Computed values

Formula; Symmetry; Functional; Computed energy gap [eV]; measured
TiSi; P2_13, cubic; r2SCAN; 0.00; TiSi (Pnma): band gap 0 eV (metallic, no gap)